LAK with a full core hole on r²SCAN geometries run on a-InGaZnO4 (low density, 5.24 g/cc), O atom (neighbours Ga at 1.83 Å (which has 4 O), Ga at 1.86 Å (5 O), Zn at 1.95 Å (3 O)), pristine structure from quench run 3, 1 eV line broadening, absolute energy scale set by the measured peak of ZnO (remark: not checked against measurements; a learned potential made the glass) finished: peak cross-section of the O K-edge absorption (the only peak) = 1.17 Mb
LAK with a full core hole on r²SCAN geometries run on a-InGaZnO (In:Ga:Zn = 2:1:2), O atom (of a hydroxyl; neighbours Zn at 1.97 Å (which has 5 O), In at 2.25 Å (6 O); H at 0.983 Å; 0.98 Å from the defect) at interstitial H (charge +1; as a hydroxyl; nearest metals Ga at 2.3 Å, Zn at 2.5 Å, In at 2.5 Å, Ga at 2.6 Å and Zn at 2.9 Å), broadened by 1 eV, energy scale aligned to the experimental peak of ZnO (remark: not checked against measurements; a learned potential made the glass) finished: peak cross-section of the O K-edge absorption (1st of 2 peaks) = 1.35 Mb, peak cross-section of the O K-edge absorption (2nd of 2 peaks) = 0.42 Mb
r²SCAN with half a core hole run on a-InGaZnO (In:Ga:Zn = 1:2:1), mean spectrum of 8 random O atoms, pristine structure from quench run 1, 1 eV line broadening, absolute energy scale set by the measured peak of ZnO (remark: not checked against measurements; a learned potential made the glass) finished: peak cross-section of the O K-edge absorption (the only peak) = 1.06 Mb
LAK with a full core hole on r²SCAN geometries run on amorphous Ga2O3, O atom (of a hydroxyl; neighbours Ga at 1.86 Å (which has 4 O), Ga at 1.96 Å (5 O); H at 0.994 Å; 0.99 Å from the defect) at interstitial H (charge +1; as a hydroxyl; nearest metals Ga at 2.4 Å, Ga at 2.5 Å, Ga at 2.6 Å, Ga at 2.7 Å and Ga at 3.2 Å), broadened by 1 eV, energy scale aligned to the experimental peak of ZnO (remark: not checked against measurements; a learned potential made the glass) finished: peak cross-section of the O K-edge absorption (1st of 2 peaks) = 1.14 Mb, peak cross-section of the O K-edge absorption (2nd of 2 peaks) = 1.40 Mb
LAK with a full core hole on r²SCAN geometries run on a-InGaZnO (In:Ga:Zn = 10:1:1), O atom (neighbours Ga at 1.87 Å (which has 4 O), In at 2.11 Å (5 O), In at 2.22 Å (5 O)), pristine structure from quench run 1, 1 eV line broadening, absolute energy scale set by the measured peak of ZnO (remark: not checked against measurements; a learned potential made the glass) finished: peak cross-section of the O K-edge absorption (1st of 3 peaks) = 1.05 Mb, peak cross-section of the O K-edge absorption (2nd of 3 peaks) = 0.86 Mb, peak cross-section of the O K-edge absorption (3rd of 3 peaks) = 0.47 Mb
LAK with a full core hole on r²SCAN geometries run on a-InGaZnO (In:Ga:Zn = 4:1:1), O atom (neighbours Ga at 1.81 Å (which has 4 O), Ga at 1.87 Å (4 O), Zn at 1.95 Å (4 O)), pristine structure from quench run 2, 1 eV line broadening, absolute energy scale set by the measured peak of ZnO (remark: not checked against measurements; a learned potential made the glass) finished: peak cross-section of the O K-edge absorption (the only peak) = 1.38 Mb
LAK with a full core hole on r²SCAN geometries run on amorphous In-Ga-Zn oxide (In:Ga:Zn = 1:1:2), O atom (neighbours Ga at 1.89 Å (which has 4 O), Zn at 1.97 Å (4 O), Zn at 2.01 Å (4 O), Zn at 2.04 Å (4 O); 2.21 Å from the defect) at an O vacancy (charge +2; the missing O was bonded to 2 Ga and 1 Zn; nearest metals Ga at 1.7 Å, Zn at 1.9 Å, Ga at 1.9 Å, Zn at 3.3 Å and In at 3.3 Å), 1 eV broadening, energy scale calibrated to ZnO's measured peak (remark: not checked against measurements; a learned potential made the glass; the structure isn't a minimum in HSE06; includes a lasting rearrangement of the glass) finished: peak cross-section of the O K-edge absorption (1st of 2 peaks) = 1.42 Mb, peak cross-section of the O K-edge absorption (2nd of 2 peaks) = 0.37 Mb
LAK with a full core hole on r²SCAN geometries run on amorphous In-Ga-O with In:Ga = 3:1, O atom (neighbours Ga at 1.82 Å (which has 4 O), In at 2.08 Å (5 O), In at 2.13 Å (5 O); 2.39 Å from the defect) at an O vacancy (charge +2; the missing O was bonded to 4 In; nearest metals In at 2.4 Å, In at 2.5 Å, In at 2.6 Å, In at 3.1 Å and In at 3.2 Å), broadened by 1 eV, energy scale aligned to the experimental peak of ZnO (remark: not checked against measurements; a learned potential made the glass; includes a lasting rearrangement of the glass) finished: peak cross-section of the O K-edge absorption (1st of 3 peaks) = 0.99 Mb, peak cross-section of the O K-edge absorption (2nd of 3 peaks) = 0.57 Mb, peak cross-section of the O K-edge absorption (3rd of 3 peaks) = 0.54 Mb
r²SCAN with half a core hole run on a-InGaZnO (In:Ga:Zn = 5:1:3), O atom (neighbours In at 2.07 Å (which has 5 O), In at 2.12 Å (6 O), In at 2.23 Å (5 O), In at 2.28 Å (5 O); 2.43 Å from the defect) at an O vacancy (charge +2; the missing O was bonded to 3 In; nearest metals In at 2.1 Å, In at 2.4 Å, In at 2.5 Å, Ga at 3.1 Å and Zn at 3.5 Å), broadened by 1 eV, energy scale aligned to the experimental peak of ZnO (remark: not checked against measurements; a learned potential made the glass) finished: peak cross-section of the O K-edge absorption (1st of 5 peaks) = 0.94 Mb, peak cross-section of the O K-edge absorption (2nd of 5 peaks) = 0.85 Mb, peak cross-section of the O K-edge absorption (3rd of 5 peaks) = 0.86 Mb, peak cross-section of the O K-edge absorption (4th of 5 peaks) = 0.76 Mb, peak cross-section of the O K-edge absorption (5th of 5 peaks) = 0.63 Mb
r²SCAN with a full core hole run on a-InGaZnO (In:Ga:Zn = 1:3:2), mean spectrum of 8 random O atoms, pristine structure from quench run 2, 1 eV line broadening, absolute energy scale set by the measured peak of ZnO (remark: not checked against measurements; a learned potential made the glass) finished: peak cross-section of the O K-edge absorption (the only peak) = 1.06 Mb
r²SCAN with half a core hole run on amorphous In-Ga-Zn oxide (In:Ga:Zn = 4:2:3), O atom (neighbours In at 2.05 Å (which has 4 O), In at 2.07 Å (6 O), In at 2.10 Å (5 O); 2.6 Å from the defect) at an O vacancy (charge 0; the missing O was bonded to 1 In, 1 Ga and 1 Zn; nearest metals Ga at 1.5 Å, Zn at 1.6 Å, In at 2.1 Å, In at 3.2 Å and In at 3.4 Å), 1 eV broadening, energy scale calibrated to ZnO's measured peak (remark: not checked against measurements; a learned potential made the glass) finished: peak cross-section of the O K-edge absorption (1st of 4 peaks) = 1.01 Mb, peak cross-section of the O K-edge absorption (2nd of 4 peaks) = 0.62 Mb, peak cross-section of the O K-edge absorption (3rd of 4 peaks) = 0.78 Mb, peak cross-section of the O K-edge absorption (4th of 4 peaks) = 0.46 Mb
LAK with a full core hole on r²SCAN geometries run on amorphous In-Ga-Zn oxide (In:Ga:Zn = 1:1:4), O atom (neighbours Zn at 1.93 Å (which has 4 O), Zn at 1.96 Å (4 O), Zn at 1.97 Å (4 O), Zn at 2.03 Å (4 O)), defect-free, quenched sample 4, rearranged to a lower form, 1 eV broadening, energy scale calibrated to ZnO's measured peak (remark: not checked against measurements; a learned potential made the glass) finished: peak cross-section of the O K-edge absorption (1st of 3 peaks) = 1.16 Mb, peak cross-section of the O K-edge absorption (2nd of 3 peaks) = 0.51 Mb, peak cross-section of the O K-edge absorption (3rd of 3 peaks) = 0.38 Mb
r²SCAN with half a core hole run on amorphous In-Zn oxide (In:Zn = 1:1), O atom (neighbours Zn at 2.02 Å (which has 4 O), In at 2.11 Å (6 O), In at 2.14 Å (6 O), In at 2.19 Å (6 O)), defect-free, quenched sample 3, 1 eV broadening, energy scale calibrated to ZnO's measured peak (remark: not checked against measurements; a learned potential made the glass) finished: peak cross-section of the O K-edge absorption (the only peak) = 1.19 Mb